First-principles data

Q: What does LAK ΔSCF on r2SCAN geometries give for an O atom (of a hydroxyl; neighbours In at 2.10 Å (which has 6 O), In at 2.12 Å (6 O); H at 0.982 Å; 0.98 Å from the defect) at interstitial H (charge +1; as a hydroxyl; nearest metals In at 2.5 Å, In at 2.5 Å, In at 2.6 Å, In at 2.9 Å and Ga at 3.0 Å) in amorphous ternary oxide containing indium and gallium in a mole ratio of 2 to 1 (remark: a learned potential made the glass; without the cell's charged background, about 0.2 eV higher per unit of positive charge)?
A: The O 1s core-level binding energy shift relative to the O average in the defect-free film is 1.01 eV.

Q: What does LAK on r2SCAN geometries give for an In atom (neighbours O at 2.11, 2.16, 2.18 and 2.22 Å; H at 1.76 Å; nearest metal In at 3.09 Å; 1.76 Å from the defect) at an O vacancy with one H 2.3 Å away (charge -1; as H on metal; the missing O was bonded to 3 In; the metals nearest to the vacant site are In at 1.5 Å, In at 1.9 Å, In at 2.3 Å, In at 3.1 Å and In at 3.5 Å) in amorphous In-Ga-Zn-O (In:Ga:Zn = 10:1:1) (remark: such values missed their lab check, which had only other elements; a learned potential made the glass; it may ionize in a larger cell; metals trap two of the electrons, and in HSE06 such forms are almost never as stable as charge +1)?
A: The C_Q(¹¹⁵In) is -328 MHz and the quadrupole asymmetry parameter η is 0.72.

Q: What does harmonic transition-state theory on optB88-vdW//rev-vdW-DF2 give for the reaction chd* → cyclo[CH2CHCHCHCHCH]* + H* on Rh(111) precovered with 1.9 (Cp) per nm² (1.57 nm² cell, chd: 1,3-cyclohexadiene) (remark: the same calculation in rev-vdW-DF2 missed its lab check on clean surfaces' barriers; any barrier to entering the layer is left out; may be too fast, as any rise to the separated fragments isn't counted)?
A: The log10(reaction probability per collision from the gas) at 300 °C, site blocking by the layer ignored is 0.0.

Q: What does hybrid DFT (HSE06) give for Li on Ga's site next to interstitial Li in wurtzite GaN (space group P63mc) (in its lowest form at each charge) (remark: not checked against measurements)?
A: The relaxation volume (charge state -1, electron reservoir at the VBM) is 3.9 Å³, the relaxation volume (charge state -1, electron reservoir at the CBM) is -2.2 Å³, the strain derivative of the defect formation energy, dE_f/dε, for biaxial tension in the (001) plane, q = -1, EF at the VBM is -81 meV/%, the minimum ∂E_form/∂ε over orientations, uniaxial tension along [100] with lateral relaxation, charge state -1, Fermi level at Ev is -37 meV/% and the max. dE_f/dε over orientations (uniaxial stress ∥ [100], tensile ε > 0, q = -1, EF = E_VBM) is -8 meV/%.

Task: estimate the HSE06 on r2SCAN geometries result for an O atom (bonded to 3 In and 1 Ga; 3.37 Å from the defect) at an O vacancy with one H 3.0 Å away (charge -1; as H on metal; the missing O was bonded to 2 In and 1 Zn; the metals nearest to the vacant site are In at 1.4 Å, In at 2.4 Å, Zn at 2.6 Å, Ga at 3.1 Å and In at 3.7 Å) in a-InGaZnO₄ at a low density of 4.75 g/cm³ (remark: such values missed their lab check; a learned potential made the glass; metals trap two of the electrons, and in HSE06 such forms are almost never as stable as charge +1).
Answer: ¹⁷O QCC (C_Q) 2.53 MHz

Task: estimate the rev-vdW-DF2 result for SiH₂CH₃(ads) on (Co,Si)-terminated CoSi(100) with PF₃(ads) already present at 4.3 nm⁻² (1.17 nm² cell) (remark: this method missed its lab check on clean surfaces).
Answer: energy of formation from CH₄(g), SiH₄(g) and H₂(g) -0.54 eV and coverage-induced change in adsorption energy from the clean surface (positive if weaker) 0.49 eV

Q: What does hybrid DFT (HSE06) give for a bismuth-on-silicon substitution (Bi_Si) in beta-Si₃N₄ (charge 0, spin 1/2, about Cs symmetry, nucleus: N with 2 Si at 1.67 to 1.69 Å and 1 Bi at 2.11 Å, with the most spin, mean of 2 alike) (remark: this charge is never the stable one)?
A: The smallest-magnitude principal value of the ¹⁴N hyperfine tensor is 45.3 MHz, the ¹⁴N HFC principal value Aii (second largest in magnitude) is 45.7 MHz, the principal ¹⁴N hyperfine coupling constant of largest magnitude is 82.2 MHz and the core polarisation term of the ¹⁴N isotropic HFCC is -11.5 MHz.

Task: estimate the DFT (LDA) result for polar orthorhombic (Pca21) ZrO2 with Nd on 6.25% of the cation sites and compensating vacancies on 1.56% of the O sites ((111) film at -2% biaxial strain, one quasi-random Zr30Nd2O63 cell, single domain, axis 1 the long one and 3 along the polarization as counted from fluorite) (remark: not checked against measurements; functionals disagree widely).
Answer: effective piezoelectric coefficient d33,f of a clamped film along the film normal -3.56 pm/V

Task: estimate the LAK on r2SCAN geometries result for an O atom (bonded to 1 In and 2 Ga; 3.42 Å from the defect) at an O vacancy (charge 0; the missing O was bonded to 1 In and 2 Ga; nearest metals In at 1.6 Å, Ga at 1.7 Å, Ga at 2.4 Å, Ga at 3.2 Å and Ga at 3.7 Å) in amorphous In-Ga oxide (In:Ga = 1:2) (remark: such values missed their lab check; a learned potential made the glass).
Answer: ¹⁷O QCC (C_Q) 4.28 MHz

Task: estimate the DFT (r2SCAN) result for a near-interface O vacancy at Al₂O₃ on cation-terminated In₀.₅Ga₀.₅As(001) (2.0 Å into the amorphous Al2O3 from interface 1, the upper cation-terminated (001) face of In0.5Ga0.5As against Al2O3, total charge 0, reaction: the O vacancy + H2 → 2 H on its cations) (remark: one path at one site in one model; not checked against measurements).
Answer: initial-state energy relative to the isolated neutral site and gas-phase H₂ 0.00 eV, transition-state energy relative to the isolated neutral site and gas-phase H₂ 0.66 eV and FS energy referenced to the separated reactants, neutral site and gas-phase H₂ -1.13 eV

Q: What does RPBE give for a 6-atom Sn cluster on bare CoSi2(111), ending in a Si-Co-Si trilayer (unreacted with the surface) (remark: the same calculation in r2SCAN+rVV10 missed its lab check; a larger cell may hold a lower, longer shape)?
A: The energy of the non-flat (heaped or upright) geometry referenced to the flat-lying geometry is 0.93 eV.

Task: estimate the TASK on r2SCAN geometries result for Br-doped wurtzite CdSe (P6₃mc) with Br on 1.39% of the Se sites (2.4×10²⁰ cm⁻³) (periodic array of neutral dopants, at the undoped r2SCAN+rVV10 lattice, no spin-orbit coupling) (remark: not checked against measurements).
Answer: EF − E_CBM of the pure host at equal electron concentration with a homogeneous compensating background charge 0.687 eV

Q: What does DFT (r2SCAN) give for Si-site N complexed with H in the vicinity of the Si(001)–Si₄O₅N₂ interface (7.3 Å into the Si from interface 1) (remark: one site in one model; shallow levels aren't counted; the passivant doesn't stay bonded at the defect)?
A: The Fermi-level-independent charge state within the band gap of Si is 0.00 e.

Task: estimate the LAK on r2SCAN geometries result for an In atom (neighbours O at 2.06, 2.08, 2.11 and 2.26 Å; nearest metal In at 2.97 Å; 1.98 Å from the defect) at an O vacancy holding one H (charge 0; as H on metal; the missing O was bonded to 2 In and 2 Zn; nearest metals Zn at 1.9 Å, In at 2.0 Å, In at 2.0 Å, Zn at 2.3 Å and Zn at 3.1 Å) in amorphous In-Ga-Zn-O (In:Ga:Zn = 5:1:6) (remark: not checked against measurements; a learned potential made the glass; it may ionize in a larger cell; the isotropic part lacks core polarization; this form is never the stable one in HSE06).
Answer: a_iso(¹¹⁵In) 240 MHz, weakest principal hyperfine coupling to the indium-115 nucleus 223 MHz, ¹¹⁵In hyperfine interaction along the principal axis of second-strongest coupling 225 MHz and ¹¹⁵In A-tensor principal value (largest by absolute value) 272 MHz

Task: estimate the r2SCAN+rVV10 result for the reaction NH3 → NH2* + H* (dissociative adsorption) on monolayer h-BN (1.35 nm² cell).
Answer: TS bond length of the new H-N bond 1.17 Å, TS bond length of the new N-B bond 1.60 Å, TS bond length of the scissile H-N bond 1.48 Å and lower bound on the imaginary barrier frequency ω‡ 878 cm^-1

Q: What does HSE06//r2SCAN+rVV10 give for the removal of one surface atom as TiF4(g) on fluorinated anatase TiO2(101), with 5.2 terminal F and 5.2 bridging F per nm², after adsorbing 3.4 HF per nm² (1.16 nm² cell) (remark: not checked against measurements; a rebuilt layer, which a real surface needn't reach; an upper bound)?
A: The energy of removal at the most favourable site found, using surface ligands where any are needed is 2.09 eV.

Task: estimate the hybrid DFT (HSE06) result for interstitial H near the SiO₂/Si₀.₅Ge₀.₅(001) interface, with Si₀.₅Ge₀.₅ strained to match Si (4.0 Å into the Si0.5Ge0.5 from interface 2, bonded to 2 Si at charge +1, bonded to 1 Si at charge -1) (remark: one site in one model).
Answer: spin-only total magnetic moment of the supercell, charge state -1 0.00 Bohr magnetons, H–Si bond length, the shortest bond of the H atom, in charge state -1 1.588 Å and IAO partial charge on H (charge state -1) -0.21 e

Task: estimate the HSE06 on r2SCAN geometries result for a Ga atom (bonded to 4 O at 1.83 to 1.89 Å) (the highest in coupling of 3 such) in amorphous In-Ga-Zn-O (In:Ga:Zn = 1:3:6) (defect-free, quenched sample 5) (remark: such values missed their lab check; a learned potential made the glass).
Answer: C_Q(⁷¹Ga) 14.8 MHz

Task: estimate the DFT (r2SCAN) result for a Ga atom (bonded to 4 O; 3.29 Å from the defect) at an O vacancy (charge +2; the missing O was bonded to 3 Ga; nearest metals Ga at 2.4 Å, Ga at 2.7 Å, Ga at 2.9 Å, Ga at 3.3 Å and Ga at 3.5 Å) in amorphous In-Ga-Zn-O (In:Ga:Zn = 1:4:1) (remark: such values missed their lab check; a learned potential made the glass).
Answer: C_Q(⁷¹Ga) 23.7 MHz and quadrupole asymmetry parameter η 0.31

Q: What does transition-state theory on HSE06-D3(BJ)//r2SCAN+rVV10 give for the reaction Si3H8(g) → Si2H5* + SiH3* (dissociative adsorption; Si2H5 goes to the Ge atom and SiH3 to the Sn atom) at neighbouring atoms of two dimers in one row (bare Ge and bare Sn) on 2×1-reconstructed Ge(001), otherwise H-terminated (2.56 nm² cell) (remark: r2SCAN+rVV10 missed its lab check on barriers; a lower path may exist)?
A: The base-10 logarithm of the per-site rate (s⁻¹, per free site) of barrier crossing from the gas at 1 Torr and 300 °C is 1.8, the base-10 logarithm of the per-site rate (s⁻¹, per free site) of barrier crossing from the gas at 1 Torr and 400 °C is 1.5, the base-10 logarithm of the per-site rate (s⁻¹, per free site) of barrier crossing from the gas at 1 Torr and 500 °C is 1.3, the log₁₀ of the first-order rate constant for reaction from the adsorbed state, in s⁻¹, at 300 °C is 6.8, the log₁₀ of the first-order rate constant for reaction from the adsorbed state, in s⁻¹, at 400 °C is 7.5 and the log₁₀ of the first-order rate constant for reaction from the adsorbed state, in s⁻¹, at 500 °C is 8.1.

Q: What does RPBE ΔSCF on r2SCAN+rVV10 geometries give for an N atom (bonded to H, C and N) of intact adsorbed 1,2,4-triazole on bare Co(0001) surface (coverage 1.19 per nm²) (remark: its lab check passed, but had no case like this)?
A: The EB(N 1s) (EF = 0, calibrated to one experimental line) is 401.05 eV.

Task: estimate the PW6B95-D3(BJ)//ωB97X-D3(BJ) result for the gas-phase protolysis Pt(CH3)2(cod) + CH3SH → Pt(CH3S)(CH3)(cod) + CH4 (cod: 1,5-cyclooctadiene) (remark: the same calculation in ωB97M-V missed its lab check on activation energies).
Answer: enthalpic barrier at 298 K from infinitely separated reactants along the singlet reaction path 100.5 kJ/mol

Q: What does hybrid DFT (HSE06) give for N on Si's site with added H near the interface of nitrided SiO2 on Si(001) (2.6 Å into the Si from interface 1) (remark: one site in one model)?
A: The spin-only total magnetic moment of the supercell, charge state -2 is 0.00 Bohr magnetons.

Q: What does PBEsol ΔSCF on r2SCAN+rVV10 geometries give for a surface Ga atom (bonded to 3 O, and to C of the adsorbate; 0.1 Å above the adsorbate-free surface's top heavy atom) beside reacted AlMe2Cl (split into CH3AlCl (on Ga and O) and CH3 (on Ga)) on β-Ga₂O₃ (010) surface without adsorbates (coverage 0.73 per nm²) (remark: its lab check passed, but had no case like this; the surface is metastable, as it has a lower form; its calibration, in a metal, may not carry over; other products may be lower)?
A: The Ga 2p3/2 binding energy (referenced to the vacuum level of the adsorbate-free surface, calibrated to one measured line) is 1122.71 eV.

Q: What does ωB97M-V/SMD//B3LYP-D4 give for the third transition state in the aqueous cleavage of the Si-C bond of SiF3-CF3 (a cluster model of a low-k film, as made or after a plasma) by F⁻ (3 further explicit waters, etchant at 1 mol/L, associative path; at this point: Si-C breaks and H transfer)?
A: The Wiberg bond index of the Si–C bond to the leaving group is 0.14, the q_IAO(central Si) is 2.03 e and the intrinsic atomic orbital (IAO) charge of the departing carbon is 0.42 e.

Q: What does B3LYP-D4/C-PCM give for the second intermediate in the aqueous cleavage of the Si-N bond of SiF3-NHCH3 (a cluster model of SiCN) by HF with H3O⁺ (3 further explicit waters, etchant at 1 mol/L, its parts already together, associative path; at this point: adduct)?
A: The Si-N bond distance (bond to the leaving group) is 1.938 Å, the interatomic distance between Si and O in the new bond is 1.894 Å and the entering group–reaction centre–leaving group bond angle is 87 degrees.

Q: What does harmonic transition-state theory on RPBE//rev-vdW-DF2 give for the reaction MoH2Cp2* → MoH2(cyclo[CCHCHCHCH])(Cp)* + H* on Si-terminated tetragonal MoSi2(112) precovered with 19.4 Mo per nm² (1.65 nm² cell) (remark: may be too fast, as any rise to the separated fragments isn't counted)?
A: The log10 of the reactive sticking probability at 300 °C is 0.0.

Q: What does r2SCAN+rVV10 give for the reaction O-SiH(NMe2)2* + H2O → O-Si(NMe2)2(OH)* + H2 (co-reactant's ligand exchange; following O-H* + SiH(NMe2)3 → O-SiH(NMe2)2* + HNMe2; the grafted Si is bonded to one O of the surface) on α-cristobalite SiO2(101) with 4.9 single silanols per nm² (1.63 nm² cell)?
A: The lower bound on the imaginary barrier frequency ω‡ is 849 cm^-1.

Task: estimate the rev-vdW-DF2//r2SCAN+rVV10 result for the reaction O-H* + SiH2(NEt2)2 → O-SiH2(NEt2)* + HNEt2 (first ligand exchange) on hydroxylated m-HfO₂(001) slab carrying 7.6 bridging OH groups per square nanometre (1.06 nm² cell) (remark: not checked against measurements).
Answer: adsorption energy prior to reaction (negative values indicate binding) -1.33 eV, reaction energy from separated reactants to separated products -0.73 eV, reaction energy ΔE at the best site sampled, with reactants and products at infinite separation -1.09 eV, reaction energy from isolated reactants to adsorbed products (before desorption) -1.32 eV and desorption energy of the gas-phase product 0.59 eV

Task: estimate the rev-vdW-DF2 result for a single Zn atom adsorbed on the bare (001) surface of W₂N in the tetragonal β-Mo₂N structure (remark: the surface is metastable, as it has a lower form).
Answer: adatom–W bond length (shortest) at the lowest-barrier diffusion transition state 2.63 Å, saddle-point height over the outermost atom of the clean surface, lowest-energy hopping path 2.36 Å, Bader charge at the saddle point of the lowest-barrier hop 0.04 e and size of the adatom's Hirshfeld spin moment at the activated state of the easiest hop 0.00 Bohr magnetons

Q: What does hybrid DFT (HSE06) give for the molybdenum interstitial (Moᵢ) in 4H-SiC (space group P6₃mc, No. 186) (4H polytype, charge +2, spin 1, about Cs symmetry, nucleus: C with 4 Si at 1.85 to 2.04 Å and 1 Mo at 2.17 Å, 2.17 Å from the atom with the most spin, mean of 2 alike) (remark: the ground state is unsure)?
A: The isotropic ¹³C hyperfine coupling constant is 0.56 MHz, the dipolar ¹³C hyperfine coupling constant T (A∥ = a_iso + 2T) is 4.51 MHz, the Voronoi atomic spin population ρ is 0.105 electrons, the local s-channel spin population (PAW-sphere projection) is 0.002 electrons and the p-orbital spin population in the atom's PAW sphere is 0.049 electrons.

Task: estimate the G0W0 from r2SCAN + r2SCAN relaxation energies result for a nickel-on-scandium substitution (Ni_Sc) in bixbyite Sc₂O₃ (on the 8a site with 6 O neighbours at a mean 2.12 Å) (remark: less sure for a partly filled d or f shell; the host's gap may be too narrow; not converged with the cell's size; not checked against measurements).
Answer: (+/0) donor level above the valence band 1.90 eV